InGa3P3Sb (R3m); GFN1-xTB (tight binding); bulk modulus 68 GPa
ZnIn2Cl4 (C2/m); DFT-LDA; bulk modulus 33 GPa
CsKLi2S2 (P4mm); MACE-MPA-0 (machine-learned potential); bulk modulus 24 GPa
HfPtSi (F-43m); PET-MAD-S 1.6 (machine-learned potential); bulk modulus 174 GPa
Ti5TaAu2 (P-4m2); GGA-PBEsol; bulk modulus 165 GPa
LiPdAu6 (I4/mmm); PET-OMat-S (machine-learned potential); bulk modulus 118 GPa
BaMgAg2V2O8 (P-3); HSE12s; bulk modulus 89 GPa
YInCO (P63mc); GGA-PBEsol; bulk modulus 136 GPa
SnGe7C2 (I-4m2); GGA-PBEsol; bulk modulus 83 GPa
SrBrCl (F-43m); PET-OMAD-S (machine-learned potential); bulk modulus 34 GPa
CaMg2Sb2 (C2/m); GGA-PBEsol; bulk modulus 43 GPa
In2GaSb3 (Cmc21); PET-MAD-S 1.6 (machine-learned potential); bulk modulus 44 GPa